When BaPb$_2$(CO$_3$)$_2$F$_2$ (#166) is calculated with r2SCAN+rVV10, the rms thermal displacement of O atoms parallel to c at 298 K is 0.141 Å, the rms thermal displacement of O atoms normal to the c axis at 298 K is 0.096 Å, the rms thermal displacement of F atoms parallel to c at 298 K is 0.100 Å and the rms thermal displacement of F atoms normal to the c axis at 298 K is 0.170 Å.